ZrNbN [No. 129] by r2SCAN meta-GGA -> middle principal plasma frequency normalised by the highest 1, fraction of incident solar radiation absorbed by a flat surface 40 %, T_vis (daylight, 200 nm thick film) 0.00 %, −Re(ε)/Im(ε) at a wavelength of 555 nm 0.40, reflectance (555 nm) 54 %, polarization contrast in reflectance at 555 nm 9 points
Fe8Zn [I4/mmm] by r2SCAN meta-GGA -> middle principal plasma frequency normalised by the highest 0.89, fraction of incident solar radiation absorbed by a flat surface 37 %, T_vis (daylight, 10 nm thick film) 24 %, −Re(ε)/Im(ε) at a wavelength of 250 nm 0.69, reflectance (250 nm) 52 %, polarization contrast in reflectance at 250 nm 2 points
LaMg₄Zn₂ [No. 58] by r2SCAN meta-GGA -> middle principal plasma frequency normalised by the highest 0.86, fraction of incident solar radiation absorbed by a flat surface 29 %, T_vis (daylight, 10 nm thick film) 23 %, −Re(ε)/Im(ε) at a wavelength of 633 nm 0.86, reflectance (633 nm) 74 %, polarization contrast in reflectance at 633 nm 4 points
Pd₆Ag₃Ge [No. 11] by r2SCAN meta-GGA -> middle principal plasma frequency normalised by the highest 0.99, fraction of incident solar radiation absorbed by a flat surface 35 %, T_vis (daylight, 10 nm thick film) 26 %, −Re(ε)/Im(ε) at a wavelength of 633 nm 0.43, reflectance (633 nm) 63 %, polarization contrast in reflectance at 633 nm 1 points